Computed values

ordered Ta0.5Nb0.5Si (space group Fm-3m) was studied in PET-OMat-S (machine-learned potential), where its lowest optical phonon at the zone centre (negative if imaginary) equals 92.55 cm⁻¹.